Computed values

Within HSE06, a substitutional C impurity at the O site next to a substitutional Cl impurity at the O site (CO–ClO) in α-alumina (charge 0, spin 1/2, about C1 symmetry, nucleus: Al with 5 O at 1.86 to 2.08 Å and 1 C at 1.90 Å, 1.9 Å from the atom with the most spin) (remark: the isotropic part lacks core polarization) is found to have an isotropic component of the aluminum-27 hyperfine interaction of -16.0 MHz and a ²⁷Al anisotropic hyperfine constant b (A∥ = a + 2b) of 3.77 MHz. Within r²SCAN+rVV10, the etch step (*O)3SiF + HF(g) + NH3(g) → (*O)2SiF2 + *OH + NH3(g) (HF breaking the Si-O back bond, with NH3 as the proton's relay) on low-cristobalite SiO2(101) with 4.9 NH2 per square nanometre (supercell cross-section 1.63 nm²) (remark: the surface is metastable, as it has a lower form) is found to have a calculated thin-slab energy gap before the reaction step, taking surface states into account of 5.26 eV and a calculated thin-slab band gap including surface states after the reaction step and removal of any gaseous product of 5.23 eV. Within r²SCAN-D4/SMD//B3LYP-D4, the cleavage of the Si–O bond by H3PO4 in water for the Si(OH)3-OSi(OH)3 cluster model of SiO2 (2 additional explicit waters, etchant concentration 1 mol/L, associative mechanism, alternative to the lowest-energy path located) (remark: this method missed its lab check) is found to have a maximum Gibbs energy rise from the reactants or any minimum to a later transition state at 25 °C of 66.5 kJ mol⁻¹. Within HSE06, B on Ga's site next to Mn on Ga's site in wurtzite GaN in P63mc (charge +2, spin 1, about Cs symmetry, nucleus: Ga with 4 N at 1.93 to 2.03 Å, 3.19 Å from the atom with the most spin, mean of 2 alike) (remark: the isotropic part lacks core polarization) is found to have a principal value of A(⁶⁹Ga) closest to zero of 25.7 MHz, a middle principal value of A(⁶⁹Ga) by magnitude of 26.0 MHz and a principal value of A(⁶⁹Ga) with the greatest magnitude of 31.6 MHz.